Computed values

crystal; symmetry; system; theory; remark; result; experiment
LiH2N; I-4, #82; at p = 2 GPa; r2SCAN; -; "cell parameter a 4.809 Å; lattice parameter c 10.04 Å; ρ 1.313 g/cm³; average nearest-neighbor distance 1.276 Å"; LiH2N (tetragonal, I-4) at ambient pressure: a = 5.034, c = 10.256 Å, density = 1.178 g/cm³
Mg3Se2Te; P3m1, #156; under biaxial strain of +1.5% in the (0001) plane, other dimensions fixed; WC; -; computed lowest direct bandgap 1.687 eV; -
rock-salt LiCl; Fm-3m; -; r2SCAN; -; "cell parameter a 5.091 Å; ρ 2.134 g/cm³; average nearest-neighbor distance 2.546 Å; min. Li–1NN distance 2.546 Å; first-shell Li bond distance (max.) 2.546 Å"; a = 5.14 Å (298 K), density = 2.07 g/cm³ (cubic, 298 K)
MgZnSSe; Pmm2; -; GLLB-SC; -; hole conductivity effective mass (directional harmonic mean) 0.509 mₑ; -
Ta3Hf2ZrSb2; Pm; -; PBE; -; avg. NN distance at the Zr site (14 neighbors) 3.168 Å; -
AlFeNAs; P3m1, #156; -; SCAN; not the ground state; net magnetic moment μ 1.12 Bohr magnetons per atom; -
Ga4Na9; Cmcm, #63; (001) plane strained biaxially by -3%; PBEsol; -; "average DOS within approximately ±0.4 eV of the Fermi level 0.446 states/eV per atom; mean in-plane normal stress in the tension-positive convention -1.486 GPa"; -
GdNi2B2; C2/c; -; PBE+U; -; "cell parameter a 8.443 Å; b-axis lattice constant 5.375 Å; lattice parameter c 6.835 Å; angle β between the conventional lattice vectors a and c 127.0 °"; -
ZrRuBi; P-62m; at 6 GPa; PBEsol; -; "cell parameter a 6.834 Å; lattice parameter c 4.227 Å; ρ 11.69 g/cm³; average nearest-neighbor distance 2.750 Å; min. Ru–1NN distance 2.657 Å; first-shell Ru bond distance (max.) 3.314 Å"; -
L12 Fe3Pt; -; -; PBE; -; enthalpy of formation -0.09 eV atom⁻¹; -
Fe2BaS4; P6322, #182; -1% [11-20] uniaxial strain; PBEsol; -; "maximum local spin moment 2.690 μ_B; total energy per atom referenced to zero strain 0.392 meV per atom; σ_uniaxial (tensile > 0) -0.430 GPa"; -
WRuSi; F-43m; -; PBE; -; computed band gap 0.00 eV; -